DFT results

Pb$_{3}$SeTe$_{2}$(10$\bar{1}$0) surface (P$\bar{3}$m1, #164), 3.9 Å slab
functional: DFT (LDA)
remark: doubtful: it includes the strain energy of another functional's geometry
surface energy γ: 0.6 J/m²

Co$_{3}$Cu$_{2}$(001) surface (Immm, #71), 12.6 Å slab
functional: MACE-MPA-0 (machine-learned potential)
surface energy γ: 1.6 J/m²

Cd$_{2}$F$_{6}$Hg(100) surface (Immm, #71), 7.7 Å slab
functional: DFT-PBEsol
surface energy γ: 0.5 J/m²

CoNiAl (P3m1), (11-20) surface, 6.5 Å film
functional: DFT-PBE
remark: doubtful: it includes the strain energy of another functional's geometry
surface energy γ: 1.7 J/m²

B2 CoAl (Pm-3m), (110) surface, 6.0 Å film
functional: DFT-PBEsol
surface energy γ: 2.5 J/m²

ruthenium diboride(100) surface (Pmmn, #59), 8.5 Å slab
functional: DFT-PBEsol
surface energy γ: 2.9 J/m²

Ag$_{4}$S$_{4}$Ti(100) surface (I$\bar{4}$2m, #121), 8.8 Å slab
functional: DFT-PBE
remark: doubtful: it includes the strain energy of another functional's geometry
surface energy γ: 0.5 J/m²

ruthenium(10$\bar{1}$0) surface, 7.0 Å slab
functional: DFT-PBE
surface energy γ: 3.0 J/m²